transition-state theory on r²SCAN+rVV10 run on bare (110) face of molybdenum, reaction SiMe2(NMe2)2 → SiMe2(NMe2)* + NMe2* (SiMe2(NMe2)2 = bis(dimethylamino)dimethylsilane), 1.12 nm² supercell, gas pressure 10 Pa (remark: this method missed its lab check on sticking probabilities; crowded by its periodic images; the product can fall back, so it assumes a further step that takes 1 s) finished: log10 of the net rate per site in s⁻¹, ignoring competing reactions (150 °C) = 4.3, log10 of the net rate per site in s⁻¹, ignoring competing reactions (250 °C) = 4.3, log10 of the net rate per site in s⁻¹, ignoring competing reactions (350 °C) = 3.5, log10 of the net rate per site in s⁻¹, ignoring competing reactions (450 °C) = 0.9
transition-state theory on rev-vdW-DF2//r²SCAN+rVV10 run on non-crystalline SiO₂ with 4.1 surface OH groups per square nanometer, reaction O-[C2H6ClSi]* + Ru(EtCp)2 → O-Ru(EtCp)* + [C2H6ClSi]EtCp (Ru(EtCp)2 = bis(ethylcyclopentadienyl)ruthenium) at a full inhibitor layer of dichlorodimethylsilane (bound by SiMe2Cl2 + H* → SiC2H6Cl* + HCl; 2.8 per nm²), 1.45 nm² supercell, gas pressure 10 Pa (remark: not checked against measurements; from a constrained structure, not a true saddle; one patch of a glass that a learned potential made; the final products' energy is unknown; the slab has a lower form; with estimated vibrations) finished: log10 of the net rate per site in s⁻¹, ignoring competing reactions (150 °C) = -56.3, log10 of the net rate per site in s⁻¹, ignoring competing reactions (250 °C) = -46.2, log10 of the net rate per site in s⁻¹, ignoring competing reactions (350 °C) = -39.3
transition-state theory on optB88-vdW//r²SCAN+rVV10 run on a-Si₃N₄ with 4.3 NH₂/nm² and 4.3 NH/nm², reaction [C2H3O2]* + RuCp2 → C5H5* + [C2H3O2]Ru(C5H5) (RuCp2 = bis(cyclopentadienyl)ruthenium) at a full inhibitor layer of acetic acid (bound by AcOH + NH2* → C2H3O2* + NH3; 4.3 per nm²), less one molecule per cell,, 1.16 nm² supercell, gas pressure 10 Pa (remark: not checked against measurements; from a constrained structure, not a true saddle; its edge-sharing tetrahedra may be unusually reactive; one patch of a glass that a learned potential made; the final products' energy is unknown; the slab has a lower form; with estimated vibrations) finished: log10 of the net rate per site in s⁻¹, ignoring competing reactions (150 °C) = -45.4, log10 of the net rate per site in s⁻¹, ignoring competing reactions (250 °C) = -36.9, log10 of the net rate per site in s⁻¹, ignoring competing reactions (350 °C) = -31.0
transition-state theory on rev-vdW-DF2//r²SCAN+rVV10 run on bare (0001) face of ruthenium, reaction Ru(PhEt)(Et-chd) → Ru(PhEt)* + Et-chd* (Ru(PhEt)(Et-chd) = (1-ethyl-1,4-cyclohexadiene)(ethylbenzene)ruthenium) at a full inhibitor layer of (dimethylamino)trimethylsilane (bound by SiMe3(NMe2) → SiC5H14N* + ½ H2; 1.9 per nm²), 1.57 nm² supercell, gas pressure 10 Pa (remark: not checked against measurements; a by-product's leaving isn't counted; a spectator ligand has slipped on or left its metal; from a constrained structure, not a true saddle; the inhibitors move aside, over an unknown barrier; with estimated vibrations) finished: log10 of the net rate per site in s⁻¹, ignoring competing reactions (150 °C) = -27.9, log10 of the net rate per site in s⁻¹, ignoring competing reactions (250 °C) = -22.6, log10 of the net rate per site in s⁻¹, ignoring competing reactions (350 °C) = -19.0
transition-state theory on optB88-vdW//r²SCAN+rVV10 run on clean C54-TiSi₂(001), reaction [C6H5N]H* + Hf(NMe2)4 → [C6H5N]Hf(NMe2)3* + HNMe2 (Hf(NMe2)4 = tetrakis(dimethylamido)hafnium) at a full inhibitor layer of aniline (bound by aniline → C6H6N* + H*; 4.5 per nm²), less one molecule per cell,, 1.57 nm² supercell, gas pressure 10 Pa (remark: not checked against measurements; other bonds change too; the slab has a lower form; with estimated vibrations) finished: log10 of the net rate per site in s⁻¹, ignoring competing reactions (150 °C) = -16.5, log10 of the net rate per site in s⁻¹, ignoring competing reactions (250 °C) = -14.8, log10 of the net rate per site in s⁻¹, ignoring competing reactions (350 °C) = -13.5
transition-state theory on r²SCAN+rVV10 run on amorphous Al2O3 with 7.2 OH per nm², reaction O-H* + Ru(EtCp)2 → O-Ru(EtCp)* + EtCpH (Ru(EtCp)2 = bis(ethylcyclopentadienyl)ruthenium) at a full inhibitor layer of bis(dimethylamino)dimethylsilane (bound by SiMe2(NMe2)2 + H* → SiC4H12N* + C2H7N; 1.8 per nm²), 1.11 nm² cell, gas at 10 Pa (remark: not checked against measurements; one patch of a glass that a learned potential made; the slab has a lower form; with estimated vibrations) finished: log10 of the net rate per site in s⁻¹, ignoring competing reactions (150 °C) = -35.5, log10 of the net rate per site in s⁻¹, ignoring competing reactions (250 °C) = -29.2, log10 of the net rate per site in s⁻¹, ignoring competing reactions (350 °C) = -24.9
transition-state theory on rev-vdW-DF2//r²SCAN+rVV10 run on bare W(110), reaction Hf(NMe2)4 → C8H23HfN4* + H* (by C-H scission; Hf(NMe2)4 = tetrakis(dimethylamido)hafnium) at a full inhibitor layer of butanethiol (bound by BuSH → C4H9* + S* + ½ H2; 2.7 per nm²), 1.48 nm² cell, gas at 10 Pa (remark: not checked against measurements; assumes that the H is carried off; with estimated vibrations) finished: log10 of the net rate per site in s⁻¹, ignoring competing reactions (150 °C) = -6.2, log10 of the net rate per site in s⁻¹, ignoring competing reactions (250 °C) = -6.3, log10 of the net rate per site in s⁻¹, ignoring competing reactions (350 °C) = -6.3
transition-state theory on HSE06-D3(BJ)//r²SCAN+rVV10 run on non-crystalline HfO₂ with 6.7 surface OH groups per square nanometer, reaction Hf(NMe2)4 → HfC8H24N4(H)* (in which the surface's O-H bond parts, with what it took from the surface in brackets; Hf(NMe2)4 = tetrakis(dimethylamido)hafnium) at a full inhibitor layer of aniline (bound by aniline + OH* → C6H6N* + H2O; 4.2 per nm²), 1.19 nm² supercell, gas pressure 10 Pa (remark: not checked against measurements; a product has no bond to the surface, and might desorb; one patch of a glass that a learned potential made; the product can fall back, so it assumes a further step that takes 1 s; with estimated vibrations) finished: log10 of the net rate per site in s⁻¹, ignoring competing reactions (150 °C) = -17.6, log10 of the net rate per site in s⁻¹, ignoring competing reactions (250 °C) = -18.2, log10 of the net rate per site in s⁻¹, ignoring competing reactions (350 °C) = -18.6